First-principles data

| compound | space group | system | method | minimum optical phonon frequency ω_min at the Γ point (imaginary modes negative) [cm⁻¹] |
|---|---|---|---|---|
| CaPb2Nb3O9 | P-3m1, no. 164 | - | MACE-MPA-0 (machine-learned potential) | -117.5 |
| Ag3Cu5 | Cm | - | EAM (force field) | 50.81 |
| HfSiSe | P4/nmm | +1% biaxial strain in the (100) plane | DFT-PBEsol | 93.43 |
| ZrMn6GaGe5 | P-6m2, no. 187 | - | SevenNet-0 (machine-learned potential) | -87.76 |
| Ru3Ge | P63/mmc, no. 194 | - | MACE-MPA-0 (machine-learned potential) | -65.06 |
| CaAu4Bi4 | I4/m, no. 87 | - | DFT-r2SCAN | 26.14 |
| FePd3Ag | Cmcm | - | DFT-PBEsol | 91.58 |
| Zr5In2Ge | I4/mmm, no. 139 | - | PET-OMat-S (machine-learned potential) | 91.47 |